Q: What does r²SCAN ΔSCF on r²SCAN+rVV10 geometries give for a C atom (bonded to 2 H and 2 C) of intact adsorbed Si(nPr)Cl3 on amorphous Al2O3 with a surface OH density of 7.2 nm⁻² (coverage 0.90 per nm²) (remark: its lab check passed, but had no case like this; one small patch, and a learned potential made the glass; the surface is metastable, as it has a lower form; at best metastable, as a reacted form is lower; a bond of the surface opens)?
A: The core-level C 1s binding energy (from the vacuum level of the adsorbate-free surface, calibrated to one measured line) is 290.00 eV.

Task: estimate the r²SCAN+rVV10 result for nickel ad-atom on a free-standing GaSe sheet one layer thick.
Answer: most stable charge with Fermi level in mid gap 0.00 e

Q: What does ωB97M-V//ωB97X-D3(BJ) give for the gas-phase dissociative ionization e⁻ + NH → N + H⁺ + 2 e⁻ (remark: not checked against measurements)?
A: The thermochemical threshold energy at 0 K is 16.91 eV.

Q: What does LC-ωPBE-D3(BJ)/SMD//B3LYP-D4 give for the HF + SiF3(NHSiH3) reaction yielding SiF4 + SiH3(NH2) in water (undissociated molecules at 1 mol/L in pure water, no explicit solvent) (remark: checked against only a few measurements; the continuum hydrates HF too weakly)?
A: The Gibbs energy of reaction at 25 °C is -36.0 kJ/mol.